Computed values

[r2SCAN+U] Mn2O3 (P-1): mean atoms-in-molecules (AIM) charge on Mn = 1.81 e, mean atoms-in-molecules (AIM) charge on O = -1.21 e
[r2SCAN meta-GGA] intermetallic MnPd₂Au₅ (Pbam): product of resistivity and electron mean free path along the least favourable axis = 18.9 ×10⁻¹⁶ Ω m²
[r2SCAN meta-GGA] ZrCrAl5 (P4/mmm): spontaneous magnetization = 0.25 T, spin polarisation at the Fermi level = -19 %
[r2SCAN meta-GGA] TmTiGe (P4/nmm) (remark: 4f moments left out): logarithmic volume derivative of the magnetic moment = 0.37, incompressibility K = 98.3 GPa
[r2SCAN meta-GGA] strontium platinum copper antimonide Sr₂Pt₄CuSb₃ (P4̄m2): DOS(E_F) (with SOC) = 0.39 per eV per atom
[r2SCAN meta-GGA] CuCd(SeO₃)₂ (P2₁/c): m_e* = 50.00 m0
[r2SCAN meta-GGA] TlUO₃F (P2₁/m): mean Tl Bader volume = 28.8 Å3, mean U Bader volume = 14.2 Å3, mean O Bader volume = 14.7 Å3, mean F Bader volume = 12.5 Å3
[HSE06 hybrid DFT] potassium thallium bromide KTlBr₂ (P4/mmm): computed minimum vertical gap between the valence and conduction bands = 3.06 eV, computed band gap including spin-orbit coupling = 2.67 eV, computed E_g^dir (with SOC) = 2.67 eV
[r2SCAN meta-GGA] rubidium scandium fluoride RbScF₄ (Cmcm): E_f = -3.89 eV atom⁻¹
[r2SCAN + spin-orbit coupling] Nb2SeSBr2 (Imm2): r2SCAN E_g w/ SOC = 0.31 eV
[r2SCAN meta-GGA] intermetallic Ti₂Pd₂Au₃ (C2/m): computed band gap including spin-orbit coupling = 0.00 eV
[r2SCAN meta-GGA] yttrium zinc sulfide Y₆ZnS₄ (Cmcm): E_f = -1.75 eV atom⁻¹
[r2SCAN meta-GGA] ScZr2Ru (Imm2): scandium 3d occupation number per atom = 1.9, DOS-weighted average of E − E_F over occupied Sc 3d states = -1.64 eV, zirconium 4d occupation number per atom = 3.0, DOS-weighted average of E − E_F over occupied Zr 4d states = -1.88 eV, ruthenium 4d occupation number per atom = 7.4, DOS-weighted average of E − E_F over occupied Ru 4d states = -2.60 eV
[r2SCAN meta-GGA] barium europium vanadium oxide Ba₂EuV₂O₈ (R3̄m): width of the fully spin-polarized energy window below the VBM = 3.90 eV, opposite-spin conduction band edge above the CBM = 0.12 eV
[HSE06 hybrid DFT] GaAsO₃ (R3m): computed energy band gap = 4.42 eV
[r2SCAN meta-GGA] CdP₂O₆ (P2₁2₁2₁): computed minimum vertical gap between the valence and conduction bands = 4.59 eV
[r2SCAN+U] potassium iron oxide K₉Fe₂O₇ (P2₁3): energy above hull (E_hull) = 0.0 meV atom⁻¹, mass density = 2.92 g cm⁻³
[r2SCAN+rVV10] C₁₂H₁₁N₃O₃ (P1̄): cell volume per atom = 9.1 Å³/atom
[r2SCAN meta-GGA] lanthanum palladium antimonide La₃Pd₄Sb₄ (Immm): volume-normalised absorption cross-section of a small spherical particle in water over 400–700 nm = 16 μm²/μm³, volume-normalised absorption cross-section of a small spherical particle in water over 700–1350 nm = 5.7 μm²/μm³
[r2SCAN meta-GGA] CaScAu4Zn2 (R-3m): N(E_F) = 0.44 per eV per atom
[r2SCAN+U] YbVO3 (P-1): absorptive part of the interband relative permittivity at 3 eV = 0.92, absorptive part of the interband relative permittivity at 5 eV = 2.5
[r2SCAN meta-GGA] intermetallic FeNi₄Pt₄ (I4/mmm): magnitude of the Fe spin magnetic moment with spin-orbit coupling = 3.34 μB, magnitude of the Ni spin magnetic moment with spin-orbit coupling = 0.93 μB, magnitude of the Pt spin magnetic moment with spin-orbit coupling = 0.36 μB, total m_s (with SOC) = 8.09 μB per formula unit
[r2SCAN meta-GGA] intermetallic Ba₂AgGa₃ (Fmmm): reflectivity at 450 nm = 37 %, reflectivity at 550 nm = 44 %, reflectivity at 633 nm = 56 %, reflectivity at 650 nm = 57 %
[r2SCAN+rVV10] Tl3Ce3InS8 (R-3m): S 3p partial density of states at the Fermi level per eV per S atom = 0.006
[r2SCAN+rVV10] Ba4Np3S10 (I4/mmm): cell volume per atom = 29.2 Å³/atom
[r2SCAN+rVV10] silver bismuth selenide AgBiSe₂ (Fdd2): computed change in the smallest direct energy gap per unit volumetric strain = 5.33 eV, incompressibility K = 45.4 GPa
[r2SCAN meta-GGA] intermetallic Sc₂Al (P6₃/mmc): scandium 3d occupation number per atom = 1.8, DOS-weighted average of E − E_F over occupied Sc 3d states = -1.27 eV, aluminum 3p occupation number per atom = 2.8, DOS-weighted average of E − E_F over occupied Al 3p states = -1.81 eV
[HSE06 hybrid DFT] calcium zinc bismuth antimonide CaZn₂BiSb (P3m1): computed band gap including spin-orbit coupling = 0.00 eV
[r2SCAN meta-GGA] intermetallic VPd₅Au₆ (Cmmm): magnetic moment per atom = 0.00 μB per atom
[r2SCAN meta-GGA] Y₄NS₃ (I4/mmm): E_f = -2.09 eV atom⁻¹
[r2SCAN meta-GGA] tetragonal Nb₅Ge₃: bulk modulus B = 194 GPa
[r2SCAN meta-GGA] manganese rhodium arsenide MnRhAs₂ (P3̄m1): mean atoms-in-molecules (AIM) charge on Mn = 0.96 e, mean atoms-in-molecules (AIM) charge on Rh = -0.19 e, mean atoms-in-molecules (AIM) charge on As = -0.39 e